{"compound": "Al7Ru4Sb", "space_group": "P1, #1", "system": "middle pair", "method": "r2SCAN", "closest separation of the Sb atom pair [Å]": 3.446}
{"compound": "IrCuS2", "space_group": "P21/m, #11", "method": "r2SCAN", "B0 [GPa]": 112}
{"compound": "NiLaAs2", "space_group": "P4/nmm, #129", "method": "PBEsol", "density of electronic states g(E) within roughly 0.2 eV on either side of the Fermi level [states/eV per atom]": 0.751}
{"compound": "Ga2Al3", "space_group": "R-3m", "method": "MGGAC", "theoretical band-gap energy [eV]": 0.0}
{"compound": "Sn4Ni2Pd", "space_group": "C2/m, #12", "system": "(001) surface, thickness t = 15.2 Å", "method": "PBEsol", "theoretical band-gap energy [eV]": 0.0}
{"compound": "BiCuSr", "space_group": "R3m, #160", "system": "Ni_{Cu} center (7-fold site), on 1 of 8 sublattice sites", "method": "r2SCAN", "density of electronic states g(E) within roughly 0.4 eV on either side of the Fermi level [states/eV per atom]": 0.219}
{"compound": "ZnHgS2", "space_group": "Pm, #6", "system": "V_{S}[0] center (site 2 of 6), 24-atom supercell, referenced to the pure elements", "method": "WC", "E_f [eV]": 2.2}
{"compound": "MoTa2Zr2C5", "space_group": "Imm2, #44", "system": "B_{C} center (site 2 of 5), on 1 of 15 sublattice sites", "method": "r2SCAN+SOC", "remark": "doubtful: it includes the strain energy of another functional's geometry", "ΔE_sub [eV]": 0.1}
{"compound": "TaSi2C3", "space_group": "P3m1", "system": "(11-20) surface, 7.0 Å film", "method": "PET-OMat-S (machine-learned potential)", "γ_surf [J m-2]": 1.2}
{"compound": "CuAg2Co", "space_group": "R3m, #160", "method": "PET-OMat-S (machine-learned potential)", "lowest zone-center optical phonon frequency (negative if imaginary) [cm^-1]": 53.68}
{"compound": "GaInF6", "space_group": "R-3, #148", "system": "(11-20) surface, thickness t = 10.3 Å", "method": "HSE06", "electron affinity [eV]": 5.9}
{"compound": "ScInN2", "space_group": "Pmc21, #26", "system": "V_{Sc}[0] center, 32-atom supercell, referenced to the pure elements", "method": "r2SCAN", "E_f [eV]": 10.2}
{"compound": "Cu7Ni2", "space_group": "P-62m, #189", "method": "HSE06", "density of electronic states g(E) within roughly 0.4 eV on either side of the Fermi level [states/eV per atom]": 0.321}
{"compound": "sulfur(VI) oxide", "space_group": "P21/c, #14", "system": "Sb_{S} center, on 1 of 8 sublattice sites", "method": "optB86b-vdW", "theoretical width of the largest electronic gap close to EF [eV]": 2.704, "theoretical HOMO-LUMO energy gap ΔEHL [eV]": 0.156}
{"compound": "Pd2PtTe3Se3", "space_group": "R3, #146", "method": "N12-SX", "theoretical band-gap energy [eV]": 0.0}
{"compound": "Cd6Zn4SeSTe8", "space_group": "P1, #1", "method": "PBEsol", "theoretical band-gap energy [eV]": 0.7}